Calculated properties

When a gain peak (mostly the symmetric N-H stretch of NH2 bonded to two Mo) in the infrared difference spectrum (after less before, reacting groups only, field normal to the surface, 20 cm-1 line width) of the step NH3 → NH2* + H* (NH3 dissociates at a bond to H) on Mo(110) with no preadsorbed species (cell area 1.1 nm²) is calculated with r2SCAN+rVV10 (remark: not checked against measurements; the product may have lower forms), the IR intensity increase ΔI per cell, as one line of the same peak height is 1.7 km/mol.

When a gain peak (mostly the O-H stretch of weakly hydrogen-bonded OH bonded to Si) in the infrared difference spectrum (after less before, reacting groups only, field normal to the surface, 20 cm-1 line width) of the step O-H* + O-Ru(EtCp)* → (O)2Ru* + EtCpH (earlier: Ru(EtCp)(dmpd) binds at O-H and loses dmpd as Hdmpd; dmpd = 2,4-dimethylpentadienyl) on amorphous SiO₂ with 4.1 OH/nm² (cell area 1.5 nm²) is calculated with r2SCAN+rVV10 (remark: not checked against measurements; one small patch, and a learned potential made the glass; the product may have lower forms), the IR intensity increase ΔI per cell, as one line of the same peak height is 56 km/mol.